Calculated properties

C28H28MnN6O12 (P-1)
functional: r²SCAN+rVV10
effective mass of electrons: 7.40 m_e

Cs3AlH6 (Fm-3m)
functional: DFT (r2SCAN)
effective mass of electrons: 0.48 m_e

LaC2BrO6 (C2/c)
functional: DFT (r2SCAN)
effective mass of electrons: 8.10 m_e

Cu2SnCl6 (R-3)
functional: r²SCAN+rVV10
effective mass of electrons: 0.50 m_e

RbCdP (P-6m2)
functional: r²SCAN+rVV10
effective mass of electrons: 0.09 m_e

Li2BiIO6 (R-3)
functional: DFT (r2SCAN)
effective mass of electrons: 0.77 m_e

SiO2 (C2/m)
functional: DFT (r2SCAN)
effective mass of electrons: 0.66 m_e
measured: SiO2 (amorphous): electron mass = 0.5 m_e (film, tunnelling effective mass, thermally grown thin oxide, Fowler-Nordheim tunnelling)

BaCu2(TeO3)2Cl2 (P2_1)
functional: DFT (r2SCAN)
effective mass of electrons: 4.10 m_e